Simulation summary

Within HSEsol, monoclinic Co2PtNi8 (space group C2/m, no. 12) is found to have a density of states within about 0.4 eV of the Fermi energy of 0.345 states/eV per atom, an electron spin polarization in an energy window around EF of -38.56 % and a maximum atom-resolved spin moment of 2.055 μB.
monoclinic MnFe4CoNi2 (space group P2/m, no. 10) was studied in HSEsol, where its density of states within about 0.4 eV of the Fermi energy equals 0.449 states/eV per atom, its electron spin polarization in an energy window around EF equals -53.63 % and its maximum atom-resolved spin moment equals 3.556 μB.
Within DFT-PBEsol, hexagonal TiAg2 (space group P6/mmm, no. 191) is found to have a density of states within about 0.4 eV of the Fermi energy of 0.798 states/eV per atom.
Within DFT-PBEsol, I at the Te position in rhombohedral ordered YTe0.5S0.5 (space group R3m, no. 160) (1 in 13) (remark: doubtful: the average over energy may be far from the value at the Fermi level itself, and can even change the other way) is found to have a density of states within about 0.4 eV of the Fermi energy of 0.347 states/eV per atom.
Fe5Co3B8 (space group Cm) was studied in DFT-HSE06, where its density of states within about 0.4 eV of the Fermi energy equals 0.230 states/eV per atom, its electron spin polarization in an energy window around EF equals -21.42 % and its maximum atom-resolved spin moment equals 2.687 μB.
Within r2SCAN+D3(BJ)-ATM, C54 TiSi2 (space group Fddd, no. 70) is found to have a density of states within about 0.4 eV of the Fermi energy of 0.333 states/eV per atom.
tetragonal HfCuAl5 (space group P4/mmm, no. 123) was studied in DFT-HSE06, where its density of states within about 0.4 eV of the Fermi energy equals 0.338 states/eV per atom.
Within DFT-r2SCAN, Ti2ZnN MAX phase is found to have a density of states within about 0.4 eV of the Fermi energy of 0.496 states/eV per atom.
Within DFT-PBEsol, a neutral Ag-on-Al antisite in ScAgCuAl (space group F-43m) (32-atom cell) is found to have a density of states within about 0.4 eV of the Fermi energy of 0.439 states/eV per atom.
Within DFT-PBEsol, hexagonal Hf2PdAl3 (space group P63/mmc, no. 194) is found to have a density of states within about 0.4 eV of the Fermi energy of 0.787 states/eV per atom.
Within mBEEF, tetragonal AmOCl (space group P4/nmm, no. 129) (remark: doubtful) is found to have a density of states within about 0.4 eV of the Fermi energy of 1.333 states/eV per atom and an electron spin polarization in an energy window around EF of 100 %.
A neutral Ta-on-Mo antisite defect in triclinic Ta7Mo (space group P-1, no. 2) (32-atom cell) was studied in DFT-r2SCAN, where its density of states within about 0.4 eV of the Fermi energy equals 1.174 states/eV per atom.
orthorhombic Pt2B (space group Fddd, no. 70) was studied in WC, where its density of states within about 0.4 eV of the Fermi energy equals 0.304 states/eV per atom.
Within mBEEF, neutral B at an interstitial site in tetragonal V2Ru (space group I4/mmm, no. 139) (27-atom cell) is found to have a density of states within about 0.4 eV of the Fermi energy of 0.802 states/eV per atom.
A neutral Ge-on-Sc antisite defect in tetragonal ScNbGe (space group I4/mmm, no. 139) (30-atom cell) was studied in DFT-PBEsol, where its density of states within about 0.4 eV of the Fermi energy equals 0.765 states/eV per atom.
Within DFT-HSE06, a neutral Y vacancy (17-fold site) in monoclinic Y3Zn9Al2 (space group C2/m, no. 12) (28-atom cell) is found to have a density of states within about 0.4 eV of the Fermi energy of 0.404 states/eV per atom.
Within DFT-r2SCAN, a neutral Ga vacancy (12-fold site) in triclinic SrZn3Ga9 (space group P-1, no. 2) (26-atom cell) (remark: doubtful: a label or description may not fit the structure that was computed) is found to have a density of states within about 0.4 eV of the Fermi energy of 0.341 states/eV per atom.
Within DFT-HSE06, a neutral Ir vacancy in monoclinic La4IrSe2S (space group P2/m, no. 10) (32-atom cell) is found to have a density of states within about 0.4 eV of the Fermi energy of 0.529 states/eV per atom.
trigonal Mg3IrCu2 (space group P-3m1, no. 164) was studied in DFT-PBEsol, where its density of states within about 0.4 eV of the Fermi energy equals 0.339 states/eV per atom.
A neutral Ga self-interstitial in orthorhombic La5Pd2Ga (space group Fmmm, no. 69) (32-atom cell) was studied in r2SCAN+SOC, where its density of states within about 0.4 eV of the Fermi energy equals 0.953 states/eV per atom.
monoclinic ordered Hf1.5Zr0.5Ni3 (space group Cm, no. 8) was studied in DFT-HSE06, where its density of states within about 0.4 eV of the Fermi energy equals 0.659 states/eV per atom and its Zr2Ni3–Hf2Ni3 mixing energy (Cmce endmembers as reference) equals -2.828 meV atom⁻¹.
Within DFT-PBEsol, neutral B at an interstitial site in tetragonal TaNi (space group P4/mmm, no. 123) (32-atom cell) is found to have a density of states within about 0.4 eV of the Fermi energy of 0.869 states/eV per atom.
Within DFT-r2SCAN, trigonal La3O8 (space group P-31m, no. 162) is found to have a density of states within about 0.4 eV of the Fermi energy of 1.554 states/eV per atom.
Within r2SCAN+rVV10, rock-salt ScSe (space group Fm-3m, no. 225) is found to have a density of states within about 0.4 eV of the Fermi energy of 0.628 states/eV per atom.